Simulation summary

| formula | symmetry | system | theory | result |
|---|---|---|---|---|
| Pb₃S₂Se (001) surface | No. 71 | 19.0 Å thick layer | DFT (PBEsol) | mean distance to the nearest neighbour 2.862 Å; distance between the film's outermost nuclei 16.79 Å; shortest distance between two atoms 2.783 Å |
| LaC2 | - | (001) film, about 13 Å thick, with Si for the outermost C | DFT (PBEsol) | mean distance to the nearest neighbour 1.877 Å; height between the outermost atoms 12.44 Å; distance from a replaced site to the nearest atom of the rest of the film 1.784 Å |
| 3R-MoSSe | R3m | sheet, 3 layers | PBE+D3(BJ) | mean distance to the nearest neighbour 2.446 Å; height between the outermost atoms 15.58 Å; mean spacing of the layers 6.168 Å |
| CoFe₄ | - | (100) film, roughly 11 Å in thickness, a {211} face of the cubic parent, outermost iron substituted with manganese | DFT (PBEsol) | mean distance to the nearest neighbour 2.408 Å; height between the outermost atoms 10.33 Å; distance from a replaced site to the nearest atom of the rest of the film 2.393 Å |
| chalcopyrite CuInS2 | I-42d | (110) surface, 7.9 Å film | DFT (PBE) | mean distance to the nearest neighbour 2.316 Å; distance between the film's outermost nuclei 6.317 Å; shortest distance between two atoms 2.213 Å |
| disilicon dinitride oxide | - | (110) film, t ≈ 9 Å, outermost N atoms replaced with P | DFT (PBEsol) | mean distance to the nearest neighbour 1.708 Å; height between the outermost atoms 9.344 Å; distance from a replaced site to the nearest atom of the rest of the film 2.103 Å |
| aluminum chloride | No. 12 | sheet, number of layers: 2 | PBE+D3(BJ) | mean distance to the nearest neighbour 2.330 Å; height between the outermost atoms 8.568 Å; mean spacing of the layers 5.898 Å |
| PtMg₂Si (10-10) surface | No. 194 | 11.1 Å thick layer | DFT (PBEsol) | mean distance to the nearest neighbour 2.559 Å; distance between the film's outermost nuclei 9.890 Å; shortest distance between two atoms 2.306 Å |
| FeSi-type OsSi | P213 | (001) surface, 4.7 Å film | DFT (PBEsol) | mean distance to the nearest neighbour 2.425 Å; distance between the film's outermost nuclei 3.368 Å; shortest distance between two atoms 2.396 Å |
| BaSeS (010) surface | No. 9 | 9.9 Å thick layer | DFT (PBE) | mean distance to the nearest neighbour 2.561 Å; distance between the film's outermost nuclei 8.038 Å; shortest distance between two atoms 2.262 Å |
| ordered SnPtS₂Te₁.₅Se₀.₅ | - | sheet | DFT (PBEsol) | mean distance to the nearest neighbour 2.516 Å; height between the outermost atoms 3.596 Å; lattice constant a 7.480 Å; lattice constant b 12.90 Å; mean distance from Se to its 3 nearest neighbours 2.632 Å; mean distance from Te to its 3 nearest neighbours 2.805 Å |
| alpha-tin monosulfide | - | sheet, number of layers: 2 | rev-vdW-DF2 | mean distance to the nearest neighbour 2.614 Å; height between the outermost atoms 8.553 Å; mean spacing of the layers 5.649 Å |
| Ni₂SbTe₂ (11-20) surface | No. 194 | 3.9 Å thick layer | DFT (PBE) | mean distance to the nearest neighbour 2.467 Å; distance between the film's outermost nuclei 2.531 Å; shortest distance between two atoms 2.462 Å |
| ordered Hf₀.₅Zr₀.₅ | - | (11-20) film, t ≈ 10 Å, outermost Hf atoms replaced with Li | DFT (PBE) | mean distance to the nearest neighbour 3.064 Å; height between the outermost atoms 8.142 Å; distance from a replaced site to the nearest atom of the rest of the film 3.180 Å |
| copper aluminum ditelluride (11-20) surface | No. 166 | 4.0 Å thick layer | DFT (PBE) | mean distance to the nearest neighbour 2.482 Å; distance between the film's outermost nuclei 3.384 Å; shortest distance between two atoms 2.425 Å |
| ordered MgS₀.₂₅Se₀.₇₅ (11-20) surface | No. 160 | 10.3 Å thick layer | DFT-LDA | mean distance to the nearest neighbour 2.460 Å; distance between the film's outermost nuclei 8.647 Å; shortest distance between two atoms 2.340 Å |
| CaSrSbI (110) surface | No. 123 | 6.6 Å thick layer | DFT (PBEsol) | mean distance to the nearest neighbour 3.170 Å; distance between the film's outermost nuclei 3.744 Å; shortest distance between two atoms 3.169 Å |
| ordered BiSbSe₀.₅Te₂.₅ (010) surface | No. 8 | 6.4 Å thick layer | DFT (PBEsol) | mean distance to the nearest neighbour 2.858 Å; distance between the film's outermost nuclei 5.728 Å; shortest distance between two atoms 2.572 Å |
| NiSi2 | Fm-3m | (111) surface, 9.3 Å film | DFT (PBEsol) | mean distance to the nearest neighbour 2.306 Å; distance between the film's outermost nuclei 7.515 Å; shortest distance between two atoms 2.295 Å |
| PtNi (11-20) surface | No. 187 | 6.8 Å thick layer | DFT (PBE) | mean distance to the nearest neighbour 2.505 Å; distance between the film's outermost nuclei 5.309 Å; shortest distance between two atoms 2.424 Å |
| orthorhombic NiTiSi (001) surface | No. 62 | 10.4 Å thick layer | DFT (PBEsol) | mean distance to the nearest neighbour 2.372 Å; distance between the film's outermost nuclei 9.172 Å; shortest distance between two atoms 2.248 Å |
| In2SbBi | - | (11-20) film, about 7 Å thick ({110} on the underlying cubic axes), with As for the outermost Bi | DFT (PBE) | mean distance to the nearest neighbour 2.803 Å; height between the outermost atoms 5.168 Å; distance from a replaced site to the nearest atom of the rest of the film 2.714 Å |
| stishovite (SiO2) | P42/mnm | (001) surface, 6.7 Å film | r2SCAN meta-GGA | mean distance to the nearest neighbour 1.699 Å; distance between the film's outermost nuclei 5.585 Å; shortest distance between two atoms 1.651 Å |
| Ti₂CN (11-20) surface | No. 166 | 4.5 Å thick layer | DFT-LDA | mean distance to the nearest neighbour 2.053 Å; distance between the film's outermost nuclei 3.101 Å; shortest distance between two atoms 2.015 Å |
| InGaS3 | R3c | (11-20) surface, 6.4 Å film | DFT (PBE) | mean distance to the nearest neighbour 2.355 Å; distance between the film's outermost nuclei 5.806 Å; shortest distance between two atoms 2.245 Å |
| RuMoRbAs₂ (100) surface | No. 119 | 5.8 Å thick layer | DFT (PBE) | mean distance to the nearest neighbour 2.709 Å; distance between the film's outermost nuclei 4.587 Å; shortest distance between two atoms 2.434 Å |
| NiRhAs (100) surface | No. 129 | 7.1 Å thick layer | DFT (PBEsol) | mean distance to the nearest neighbour 2.351 Å; distance between the film's outermost nuclei 5.399 Å; shortest distance between two atoms 2.324 Å |
| barium disulfide (100) surface | No. 65 | 6.5 Å thick layer | DFT (PBE) | mean distance to the nearest neighbour 2.646 Å; distance between the film's outermost nuclei 4.469 Å; shortest distance between two atoms 2.045 Å |
| cadmium oxide | - | (001) film, t ≈ 12 Å, outermost Cd atoms replaced with Mg | DFT (PBEsol) | mean distance to the nearest neighbour 2.195 Å; height between the outermost atoms 9.189 Å; distance from a replaced site to the nearest atom of the rest of the film 2.060 Å |
| WMoN2 | Pmm2 | (100) surface, 12.8 Å film | DFT (PBEsol) | mean distance to the nearest neighbour 2.129 Å; distance between the film's outermost nuclei 11.25 Å; shortest distance between two atoms 2.063 Å |
| Zn₂CuAs₂O₈ (001) surface | No. 2 | 18.8 Å thick layer | r2SCAN meta-GGA | mean distance to the nearest neighbour 1.746 Å; distance between the film's outermost nuclei 17.29 Å; shortest distance between two atoms 1.665 Å |
| NbAsP (100) surface | No. 12 | 4.0 Å thick layer | DFT (PBE) | mean distance to the nearest neighbour 2.539 Å; distance between the film's outermost nuclei 1.854 Å; shortest distance between two atoms 2.484 Å |